Simulation summary

bare (0001) face of low quartz (SiO2) terminated by siloxane groups, reaction BCl3 → BCl2* + Cl* (dissociative adsorption), A_cell = 1.44 nm²; HSE06-D3(BJ)//r2SCAN+rVV10 with a CCSD(T) cluster correction (remark: r2SCAN+rVV10 missed its lab check on barriers; another bond may react more easily; may be largely strain); reverse barrier 0.44 eV